{"compound": "pyrochlore Nd2Zr2O7", "method": "HSEsol", "remark": "the highest polar mode's", "TO phonon frequency at Γ [1/cm]": 514}
{"compound": "kyawthuite (BiSbO4)", "method": "HSE06+D3", "remark": "the highest polar mode's", "TO phonon frequency at Γ [1/cm]": 734}
{"compound": "rock-salt BaSe", "space_group": "No. 225", "method": "MS2", "TO phonon frequency at Γ [1/cm]": 105, "experiment": "zone-centre TO phonon 100 cm⁻¹"}
{"compound": "rock-salt CoO", "space_group": "No. 225", "method": "DFT-LDA", "remark": "the mean of the levels into which its lower symmetry splits it", "TO phonon frequency at Γ [1/cm]": 373, "experiment": "zone-centre TO phonon 347 cm⁻¹ (rock-salt, neutron scattering)"}